First-principles data

C17H14S [P-1]; r2SCAN+rVV10; hole effective mass mh* at 14° to the [10−1] axis 2.0 mₑ; hole effective mass mh* at 25° to the [101] axis 2.8 mₑ; effective hole mass at 12 degrees from the direction perpendicular to the a–c plane 8.1 mₑ
Sc4MgPt5 [P4/mmm, tetragonal]; r²SCAN; ε2 at 3 eV excluding the intraband (Drude) term 3.8; ε2 at 5 eV excluding the intraband (Drude) term 16
CsAg2F6 [R-3, rhombohedral]; r²SCAN; energy separation between the two highest valence bands 0.00 eV
LaPtP [P63/mmc]; r²SCAN; optical absorption per unit volume of a small spherical particle in water between 400 and 700 nm 13 μm²/μm³; optical absorption per unit volume of a small spherical particle in water between 700 and 1350 nm 6.2 μm²/μm³
TlCrPuO6 [P-31c, trigonal]; r²SCAN; effective hole mass parallel to the ab plane 1.7 mₑ; hole mass parallel to the c-axis 6.0 mₑ
Zr2IrZn6 [P-3m1, trigonal]; r²SCAN; number of electrons in occupied 4d states per Zr atom 3.5; centre of gravity of the occupied Zr 4d states with respect to the Fermi energy -1.93 eV; number of electrons in occupied 5d states per Ir atom 8.3; centre of gravity of the occupied Ir 5d states with respect to the Fermi energy -2.87 eV; number of electrons in occupied 3d states per Zn atom 9.9; centre of gravity of the occupied Zn 3d states with respect to the Fermi energy -7.56 eV
C15H16ClNO2S [P-1, triclinic]; r2SCAN + spin-orbit coupling; spin splitting of the valence band 0.00 meV; VB spin-splitting coefficient α 0.00 eV Å; conduction-band spin splitting 0.00 meV; spin-splitting coefficient αCB 0.00 eV Å
Ti2O(PO4)2·2H2O [P-1, triclinic]; r²SCAN; shear modulus 28.3 GPa; modulus of elasticity in tension 71.7 GPa; Poisson coefficient 0.27; ρ 2.67 g cm⁻³; bulk modulus of elasticity 38.3 GPa; A^U 3.6
AsSeCl [P3m1, trigonal]; r2SCAN+rVV10 shifted to the HSE06 gap; refractive index for 589 nm light polarised normal to the c axis 4.09; real part of the refractive index for E ∥ c at 589 nm 3.34
Cs2MgGeBr6 [Fm-3m, cubic]; r2SCAN+rVV10; electron DOS mass mde 0.86 mₑ; effective DOS Nc (T = 300 K) 2e+19 per cm³; ΔE to next CB 1.68 eV; mh* 1.3 mₑ; valence-band density-of-states effective mass 5.8 mₑ; effective DOS Nv (T = 300 K) 3.5e+20 per cm³
CH4N8O4 [Pc, monoclinic]; r2SCAN+rVV10; electron band mass 5.90 mₑ
antiperovskite Sc3InC [Pm-3m]; r²SCAN; λ_dip (reflectance) 700 nm; reflectivity at the dip wavelength 41 %
Fr2PtSb2 [Cmcm, orthorhombic]; r2SCAN+rVV10; formation enthalpy -0.56 eV atom⁻¹
AuGaS2 [Cc, monoclinic]; r²SCAN; energy separation between the two highest valence bands 1.16 eV
In3Al [P4/mmm, tetragonal]; r²SCAN; plasma frequency ωp 9.94 eV; rms electron group velocity at EF 14.7 ×10⁵ m/s; resistivity–mean free path product (ρλ) 7.62 ×10⁻¹⁶ Ω m²; minimum plasma frequency 9.93 eV; maximum Drude plasma frequency 9.95 eV; product of bulk resistivity and mean free path (ρ0λ) along the optimal axis 7.61 ×10⁻¹⁶ Ω m²
Ca6Cu2Al [Immm, orthorhombic]; r²SCAN; hyperbolic spectral bandwidth Δ(ħω) 0.00 eV; ⟨ε2^inter⟩ (800–2500 nm) 38
Ru2RhAl3 [P4/mmm, tetragonal]; r²SCAN; optical absorption per unit volume of a small spherical particle in water between 400 and 700 nm 22 μm²/μm³; optical absorption per unit volume of a small spherical particle in water between 700 and 1350 nm 8.4 μm²/μm³
TlMgCl3 [Pnma, orthorhombic]; r2SCAN+rVV10; average Bader volume per Tl atom 28.3 Å³; average Bader volume per Mg atom 5.5 Å³; average Bader volume per Cl atom 29.1 Å³
MnNiCuGa [F-43m, cubic]; r²SCAN; DOS at the Fermi level 0.37 per eV per atom
C20H36NiS8 [P-1, triclinic]; r2SCAN+rVV10; number of electrons in occupied 3d states per Ni atom 8.7; barycentre of the filled part of the Ni 3d band referenced to the valence band edge Ev -2.18 eV; number of electrons in occupied 2p states per C atom 3.2; number of electrons in occupied 1s states per H atom 0.7; barycentre of the filled part of the H 1s band referenced to the valence band edge Ev -5.86 eV; number of electrons in occupied 3p states per S atom 4.1
ScZrTa2C4 [I4/mmm, tetragonal]; r²SCAN; shear modulus 209 GPa; modulus of elasticity in tension 498 GPa; Poisson coefficient 0.19; ρ 9.64 g cm⁻³; bulk modulus of elasticity 270 GPa; A^U 0.03
Y5Zn2Sn [I4/mcm]; r²SCAN; hyperbolic spectral bandwidth Δ(ħω) 0.00 eV; ⟨ε2^inter⟩ (800–2500 nm) 39
TiGa3 [I4/mmm, tetragonal]; r²SCAN; mean atomic volume 15.4 Å3/atom
CaZrTiIr2 [I-4m2, tetragonal]; r²SCAN; ρ × λ (worst axis) 19.2 ×10⁻¹⁶ Ω m²
Zr3VRu4 [P4/mmm, tetragonal]; r²SCAN; bulk elastic modulus 200 GPa
CH7N9 [P21/c, monoclinic]; r2SCAN+rVV10; number of electrons in occupied 2p states per C atom 1.8; barycentre of the filled part of the C 2p band referenced to the valence band edge Ev -6.00 eV; number of electrons in occupied 1s states per H atom 0.5; barycentre of the filled part of the H 1s band referenced to the valence band edge Ev -7.17 eV; number of electrons in occupied 2p states per N atom 3.6; barycentre of the filled part of the N 2p band referenced to the valence band edge Ev -4.31 eV
Ag2HgTcF8 [P2/m, monoclinic]; r²SCAN; average Bader volume per Ag atom 19.9 Å³; average Bader volume per Hg atom 21.8 Å³; average Bader volume per Tc atom 10.5 Å³; average Bader volume per F atom 14.6 Å³
Y2Al2Ge3 [C2/m, monoclinic]; r²SCAN; number of electrons in occupied 4p states per Ge atom 3.1; centre of gravity of the occupied Ge 4p states with respect to the Fermi energy -3.19 eV
CaTeO4 [P21/c, monoclinic]; r²SCAN; average Bader volume per Ca atom 12.0 Å³; average Bader volume per Te atom 8.7 Å³; average Bader volume per O atom 14.1 Å³
MgCu5Zn2 [P4/mmm]; r²SCAN; real permittivity ε′ at 633 nm -14; imaginary relative permittivity (2nk) at 633 nm 2.3
KGaCr2O8 [C2/m]; r²SCAN; hole effective mass along b 1.4 mₑ; hole effective mass mh* at 42° from [100] 4.7 mₑ; hole effective mass at 42° from the c* axis 16 mₑ
Sm2DyErN4 [P2/m, monoclinic]; HSE (remark: 4f levels left out); calculated minimum direct band gap 0.73 eV